First-principles data

bare W(110) surface, (cyclopentadienyl)tris(dimethylamido)hafnium adsorbed on a full inhibitor layer of hexanethiol (bound by HexSH → C6H13S* + ½ H2; 6.1 per nm²), cell footprint 1.48 nm², gas pressure set to 10 Pa by transition-state theory on optB88-vdW//r2SCAN+rVV10 (remark: not checked against measurements; with estimated vibrations) → log₁₀ of the equilibrium fractional surface coverage of the undissociated molecule at 250 °C, reactions excluded -10.6
F⁻ formation from gaseous CF3COOH by electron-induced ion-pair dissociation, leaving CF2C(O)OH⁺, parent molecule: trifluoroacetic acid by ωB97M-V//ωB97X-D3(BJ) (remark: not checked against measurements) → E_th (thermochemical, 0 K) 10.54 eV